Crystal & Symmetry & Case & Functional & Electron affinity [eV] \\
\hline
cubic C & #227 & (110) face, H-capped slab of thickness 3.8 Å & r²SCAN & 0.73 \\
tetragonal IScSe$_2$Sn & #119 & (100) face, 6.8-Å-thick slab & GGA-PBE & 4.63 \\